Simulation summary

[r²SCAN+rVV10] a-HfO2 slab with 6.7 surface OH per nm², reaction O-H* + GaCl3 → O-GaCl2* + HCl at a full inhibitor layer of aniline (bound by aniline + OH* → C6H6N* + H2O; 4.2 per nm²), less one molecule per cell,, 1.19 nm² supercell (remark: one patch of a glass that a learned potential made): reacting H-Cl distance at the transition state = 1.41 Å, reacting Ga-O distance at the transition state (shorter of two) = 1.90 Å, reacting Ga-O distance at the transition state (longer of two) = 1.93 Å, reacting O-H distance at the transition state = 1.42 Å, reacting Ga-Cl distance at the transition state = 2.75 Å
[r²SCAN+rVV10] a-SiO2 slab with 4.1 surface OH per nm², reaction O-H* + HfCl4 → O-HfCl3* + HCl at a full inhibitor layer of phenylphosphonic acid (bound by PhPO3H2 + OH* → PC6H6O3* + H2O; 3.4 per nm²), less one molecule per cell,, 1.45 nm² supercell (remark: one patch of a glass that a learned potential made; the slab has a lower form): reacting H-Cl distance at the transition state = 1.30 Å, reacting Hf-O distance at the transition state = 2.06 Å, reacting O-H distance at the transition state = 1.88 Å, reacting Hf-Cl distance at the transition state = 2.78 Å